Calculated properties

With r2SCAN+rVV10, we obtain for a Zr atom (bonded to 4 Cl, and to O of the surface) of intact adsorbed ZrCl4 on α-quartz SiO2(10-10) with 7.6 vicinal silanols per nm² (coverage 0.76 per nm²) a shortest bond length Zr-Cl of 2.33 Å, a longest bond length Zr-Cl of 2.41 Å, a bond length Zr-O (to the surface) of 2.33 Å and a height above the adsorbate-free surface's top heavy atom of 2.3 Å.